{"compound": "amorphous SiO2 with 4.1 OH per nm²", "system": "reaction C5H13O2Si* + H2 → C5H14O2Si + H* at a full inhibitor layer of trimethoxy(propyl)silane (bound by Si(nPr)(OMe)3 + H* → SiC5H13O2* + CH4O; 2.8 per nm²), 1.45 nm² cell", "method": "r2SCAN+rVV10", "remark": "one patch of a glass that a learned potential made; the slab has a lower form", "r(H–O) for the bond formed, product structure [Å]": 0.96}